rev-vdW-DF2//r2SCAN+rVV10 gives structurally rearranged fluorine-bearing amorphous HfO₂ with 0.8 oxygen atoms per square nanometer each replaced by 2 F (1.20 nm² surface cell) (remark: one patch of a glass that a learned potential made) a shift of the vacuum level from the unmodified surface (against the potential deep in the slab) of -0.25 eV.
rev-vdW-DF2//r2SCAN+rVV10 predicts that the F-terminated α-cristobalite SiO₂(101) surface (4.9 F/nm²) after replacement of 1.8 O atoms per nm² with 2 F each (1.63 nm² surface cell) has a shift of the vacuum level from the unmodified surface (against the potential deep in the slab) of 0.06 eV.
HSE06//r2SCAN+rVV10 gives initially bare AlN(10-10), after replacing 4.3 N per nm² by 3 F each (0.93 nm² cell) (remark: a rebuilt layer, which a real surface needn't reach) a shift of the vacuum level from the unmodified surface (against the potential deep in the slab) of 2.35 eV.
rev-vdW-DF2//r2SCAN+rVV10 predicts that a rearranged form of amorphous Al2O3 with OH, after replacing 5.4 OH per nm² by Cl (1.11 nm² cell) (remark: a rebuilt layer, which a real surface needn't reach; one patch of a glass that a learned potential made) has a shift of the vacuum level from the unmodified surface (against the potential deep in the slab) of 2.69 eV.
RPBE//r2SCAN+rVV10 predicts that a reconstruction of the clean β-phase Ga₂O₃ (010) face, after HF adsorption (2.9 molecules nm⁻²) (1.37 nm² surface cell) (remark: a rebuilt layer, which a real surface needn't reach) has a shift of the vacuum level from the unmodified surface (against the potential deep in the slab) of -1.28 eV.
r2SCAN+rVV10 predicts that mixed H/Cl-terminated Si(100)-(2×1), made from the one-H-per-dimer-atom surface by replacing 0.8 H per nm² with Cl (1.18 nm² surface cell) (remark: this method missed its lab check on level shifts) has a shift of the vacuum level from the unmodified surface (against the potential deep in the slab) of 0.21 eV.
r2SCAN+rVV10 gives initially bare bixbyite In2O3(111), after replacing 6.8 O per nm² by S (1.78 nm² cell) a shift of the vacuum level from the unmodified surface (against the potential deep in the slab) of 1.10 eV.
HSE06//r2SCAN+rVV10 gives HBr-adsorbed MgO(100) (surface density 2.8 HBr nm⁻², no preadsorbed species) (1.41 nm² surface cell) (remark: a rebuilt layer, which a real surface needn't reach) a shift of the vacuum level from the unmodified surface (against the potential deep in the slab) of 1.99 eV.
RPBE//r2SCAN+rVV10 gives the otherwise clean (101̄0) surface of β-Si₃N₄ at an adsorbed HCl coverage of 1.5 nm⁻² (1.32 nm² surface cell) (remark: a rebuilt layer, which a real surface needn't reach) a shift of the vacuum level from the unmodified surface (against the potential deep in the slab) of -0.38 eV.